Calculations on B4 Cr1 Y1 (space group Pbam) (temperature: 198, mass of: B, mass: 70.0) with Boltzmann equation in r2SCAN, with B's mass set to 70 (remark: without scattering by electrons or spins) yield a mean lattice thermal conductivity at 198 K by the Boltzmann equation in r2SCAN, with one element's mass changed of 34.41 W/(m K), a lattice thermal conductivity in its best direction at 198 K by the Boltzmann equation in r2SCAN, with one element's mass changed of 38.75 W/(m K), a lattice thermal conductivity in its worst direction at 198 K by the Boltzmann equation in r2SCAN, with one element's mass changed of 31.88 W/(m K), a ratio of the best direction's lattice thermal conductivity to the worst's at 198 K by the Boltzmann equation in r2SCAN, with one element's mass changed of 1.22, a mean lattice thermal conductivity with one isotope of each element at 198 K by the Boltzmann equation in r2SCAN, with one element's mass changed of 45.86 W/(m K) and a lattice thermal conductivity along a at 198 K by the Boltzmann equation in r2SCAN, with one element's mass changed of 38.75 W/(m K).